First-principles data

Formula, Symmetry, Case, Theory, Remark, Substitutional energy [eV]
FeCoScSi2, "I-4m2, no. 119", "Mn atom occupying a Fe lattice site (MnFe), substituted fraction x = 1/5", r2SCAN, -, -0.13
Al4Mn3, "I4/mmm, no. 139", "Zn atom occupying a Mn lattice site (ZnMn) (8-fold site), substituted fraction x = 1/15", PET-OMat-S (machine-learned potential), -, 1.38
ScHfPt4Al2, P-6m2, "Ti substituting for Hf, 1 in 4", SOGGA, -, 0.81
CoIrRu, "I4mm, no. 107", "Au atom occupying a Ru lattice site (AuRu), substituted fraction x = 1/9", PET-OMat-S (machine-learned potential), -, 0.80
L1₂-ordered AgPt3, -, "Sr atom occupying an Ag lattice site (SrAg), substituted fraction x = 1/8", r2SCAN, -, -0.86
VMoW2Te8, "P3m1, no. 156", "Bi atom occupying a Te lattice site (Bi_{Te}) (site 3 of 8), substituted fraction x = 1/24", rVV10, -, 1.23
Ni2ZrGe3, "I4/mmm, no. 139", "As atom occupying a Ge lattice site (AsGe) (5-fold site), substituted fraction x = 1/12", r2SCAN+SOC, -, -0.42
Bi6PbPtI12, "R-3, no. 148", "Se atom occupying an I lattice site (SeI) (2-fold site), substituted fraction x = 1/24", rVV10, doubtful, 0.89
TiMoSe2Te2, P3m1, "As substituting for Se (next to 3 Ti), 1 in 8", PET-MAD-S 1.6 (machine-learned potential), doubtful: it includes the strain energy of another functional's geometry, 1.60
Sc2PBi, "R-3m, no. 166", "La atom occupying a Sc lattice site (LaSc), substituted fraction x = 1/14", HSE06, -, 0.03
alpha-Ge3N4, -, "Li atom occupying a Ge lattice site (LiGe) (site 1 of 2), substituted fraction x = 1/12", r2SCAN, -, 4.96
BaIr8P4, P-1, "S substituting for P, 1 in 8", PBEsol, -, 1.13
Sr2Pt4Al3Si, C222, "Ni substituting for Al (4-fold site), 1 in 9", r2SCAN, doubtful, 1.34
D022 InPd3, -, "Sb atom occupying a Pd lattice site (SbPd) (site 2 of 2), substituted fraction x = 1/24", r2SCAN+SOC, doubtful: it includes the strain energy of another functional's geometry, 0.71
MnCo2CuN, P2/m, "Cr substituting for Cu, 1 in 6", PBEsol, doubtful, 0.09
SnPt3Ca2, "R-3m, no. 166", "Ni atom occupying a Pt lattice site (NiPt), substituted fraction x = 1/12", PBEsol, -, 1.01
Zr2TaNb3N6, Pm, "P substituting for N (next to 3 Nb and 3 Zr), 1 in 12", SG4, doubtful: it includes the strain energy of another functional's geometry, 3.42
La9In3N2, P-3m1, "O substituting for N, 1 in 4", r2SCAN, -, -2.69
GaCr3N, "R-3m, no. 166", "Si atom occupying a Ga lattice site (SiGa), substituted fraction x = 1/7", mBEEF, doubtful: it includes the strain energy of another functional's geometry, 0.02
Ga5Al3As8, P-4m2, "Si substituting for As (next to 1 Al and 3 Ga), 1 in 32", r2SCAN, doubtful, 1.87
Ga2MnO4, "I-4, no. 82", "Al atom occupying a Ga lattice site (AlGa) (site 2 of 2), substituted fraction x = 1/10", PBEsol, -, -2.78
Al3N2P, Cm, "Si substituting for Al (site 5 of 6), 1 in 36", PBEsol, doubtful: the cell isn't fully relaxed, 0.81
Zn2Rh2Sr, "Fmmm, no. 69", "In atom occupying a Zn lattice site (InZn) (5-fold site), substituted fraction x = 1/12", PET-MAD-S 1.6 (machine-learned potential), -, -0.36
W7Nb, "P4/mmm, no. 123", "Mo atom occupying a W lattice site (MoW) (site 4 of 4), substituted fraction x = 1/28", optB86b-vdW, doubtful: it includes the strain energy of another functional's geometry, -0.03